DFT results

Pd$_{2}$Pt$_{2}$CoNi intermetallic (P4mm), superlattice period 1 + 1 / PBEsol / theoretical density: 14.81 g/cm^3 / average distance from each atom to its closest neighbor: 2.587 Å / a: 2.698 Å / unit cell dimension c: 22.19 Å / average nearest-neighbor distance around Pt (CN = 12): 2.698 Å / average nearest-neighbor distance around Pd (CN = 12): 2.695 Å